First-principles data

Compound  System  Method  Result
fluorinated α-Al2O3(0001), with 15.3 F per nm²  ligand transfer F* + HI → I* + HF, which hands I to a top Al atom (originally bonded to 3 O and 3 F), 1.37 nm² cell  r²SCAN+rVV10  QTAIM charge of the reacting F atom in the transition state -0.77 e; QTAIM charge of the reacting H atom in the transition state 0.66 e; QTAIM charge of the reacting I atom in the transition state -0.60 e
Mo(110) with 0.9×10¹⁴ F/cm² on its terrace  etch step *MoOF2 + *F → MoOF3(g) (the Mo is an adatom, and takes F from the terrace), 1.12 nm² cell  r²SCAN+rVV10  QTAIM charge of the reacting F atom in the transition state -0.73 e